Simulation summary

Within ωB97M-V/SMD//B3LYP-D4, Si–O bond cleavage in the silicon oxynitride cluster model Si(NH$_2$)$_3$-OSiH$_3$ by H$_2$PO$_4$⁻ in aqueous solution (3 further explicit waters, etchant at 1 mol/L, associative path) (remark: this method missed its lab check) is found to have an electronic energy of the third intermediate relative to the separated reactants (adduct) of -68.5 kJ/mol, an electronic energy of the fourth transition state relative to the separated reactants (Si-O forms) of -50.1 kJ/mol, an electronic energy of the fourth intermediate relative to the separated reactants (adduct) of -171.6 kJ/mol, an electronic energy of the fifth transition state relative to the separated reactants (H transfer) of -83.7 kJ/mol, an electronic energy of the fifth intermediate relative to the separated reactants (adduct) of -120.5 kJ/mol and an electronic energy of the sixth transition state relative to the separated reactants (Si-O breaks and H transfer) of -56.2 kJ/mol.